Simulation summary

| Crystal | Space group | System | Functional | Result |
|---|---|---|---|---|
| B11 TiCu | - | -3.6% biaxial strain in the (110) plane | DFT (r2SCAN) | DOS near E$_F$ (about ±0.2 eV) 0.537 states/eV per atom; ⟨v$_F$⟩ 4.183 10⁵ m/s; E$_{strain}$ 36.68 meV atom⁻¹; ⟨σ$_∥$⟩ (tension positive) -12.63 GPa |
| ScZn | Fd-3m | - | DFT (PBEsol) | ρ 5.108 g cm⁻³; nearest-neighbor distance averaged over all atoms 2.856 Å; unit cell dimension a 6.596 Å; average Sc-site bond length (8 nearest neighbors) 2.856 Å |